Simulation summary

Task: estimate the HSE06+D3(BJ) result for a Ta<sub>Zr</sub> center in ZrI<sub>2</sub>Cl (Ama2) (1 out of 8) (remark: doubtful).
Answer: DOS within ~0.4 eV of E<sub>F</sub> 0.226 states/eV per atom

Task: estimate the r2SCAN result for the (001) surface of Ta5NbMo6 (Immm) (6.8 Å film).
Answer: E<sub>vac</sub> − E<sub>F</sub> 4.73 eV

Task: estimate the r2SCAN+rVV10 result for Cd substituting for Ga in Mg2PdGa3 (P63/mmc) (1 in 18).
Answer: energy of substitution 0.48 eV

Task: estimate the r2SCAN result for the (10-10) Sc<sub>2</sub>ZrO surface (P6<sub>3</sub>/mmc) (5.4 Å thick layer) (remark: doubtful: the average over energy may be far from the value at the Fermi level itself, and can even change the other way).
Answer: DOS within ~0.2 eV of E<sub>F</sub> 1.010 states/eV per atom

Task: estimate the TASK result for the (11-20) surface of AgCl (R3m) (8.4 Å film).
Answer: ionisation energy 6.76 eV
Measurements on AgCl (Fm-3m) find an ionisation energy of 7.55 eV (UPS).

Task: estimate the r2SCAN result for BaPdSn (P2<sub>1</sub>3).
Answer: volume per atom 30.6 Å^3/atom

Task: estimate the r2SCAN result for the (11-20) SrCrF<sub>6</sub> surface (R-3m) (10.7 Å thick layer) (remark: doubtful: the reference from which the result counts may be unsound).
Answer: E<sub>surf</sub> 0.14 J/m²

Task: estimate the PBEsol result for a Te<sub>Se</sub>[0] center (site 2 of 2) in Hg<sub>2</sub>SeTe (R3m) (32-atom simulation cell).
Answer: calculated energy gap between occupied and unoccupied states 0.000 eV

Task: estimate the r2SCAN+D3(BJ) result for the (100) NaAlSi surface (P4/nmm) (8.2 Å thick layer) (remark: doubtful: it includes the strain energy of another functional's geometry).
Answer: E<sub>surf</sub> 0.85 J/m²

Q: What does r2SCAN+rVV10 give for the (001) Ru<sub>2</sub>Si surface (C2/m) (16.2 Å thick layer)?
A: The DOS within ~0.2 eV of E<sub>F</sub> is 0.651 states/eV per atom.

Task: estimate the TASK result for the (100) MgLaPdSi<sub>2</sub> surface (I-4m2) (10.4 Å thick layer).
Answer: calculated band-gap energy 0.00 eV

Task: estimate the PBEsol result for Ca<sub>5</sub>AuZn<sub>4</sub> (P4/mmm).
Answer: DOS within ~0.4 eV of E<sub>F</sub> 0.660 states/eV per atom